| Compound | Space group | Functional | Result | observed |
|---|---|---|---|---|
| Re2Sc5O12 | C2/m | DFT (PBE) | largest atomic moment 0.19 μB; magnetisation 0.00 T; lead of parallel spins over the best other order -5 meV per magnetic atom | - |
| PtPd2Li2O7 | C2/m | DD-r2SCANH with spin-orbit coupling | excess of the least direct gap over the band gap by DD-r2SCANH 0.14 eV | - |
| TlNaRb2Te4 | P-6m2 | r2SCAN+rVV10 | density 4.53 g/cm³; energy above competing phases 86 meV/atom; cohesive energy 2.61 eV/atom | - |
| CrBeHgF4 | P4/n | r2SCAN+rVV10 | volume 16.0 Å³ per atom | - |
| Co2Ba2O5 | C2/c | PBE+U | density 5.79 g/cm³ | - |
| PdHgRb2Cl6 | I4/mmm | r2SCAN+rVV10 | energy of formation -1.42 eV per atom | - |
| CaCuC2O6 | P-1 | r2SCAN meta-GGA | volume 10.8 Å³ per atom | - |
| ZrGeTe | P4/nmm | r2SCAN meta-GGA | density 6.76 g/cm³; energy above competing phases -49 meV/atom; cohesive energy 4.84 eV/atom; states at Fermi level 0.22 per eV per atom | density 7.51 g/cm³ (tetragonal, directly measured, not X-ray) |
| CuLuS2 | Pnma | HSE06 hybrid DFT | theoretical least direct gap 2.78 eV | - |
| MoVRbCl6 | P3m1 | r2SCAN+U | largest atomic moment 2.52 μB; magnetisation 0.25 T | - |
| Zn2PtPdSb2 | P-4m2 | r2SCAN meta-GGA | theoretical band gap 0.00 eV | - |
| Ba2SbBr | Fm-3m | r2SCAN+rVV10 | energy of formation -1.76 eV per atom | - |